Calculated properties

1. monoclinic MgAg8In2 (C2/m), (001) face, 12.6 Å thin film: PET-OMat-S (machine-learned potential) surface energy 0.71 J/m²
2. hexagonal Ta4AuSiC2 (P-6m2), (11-20) face, 4.8 Å thin film: r²SCAN+D3(BJ) surface energy 2.88 J/m²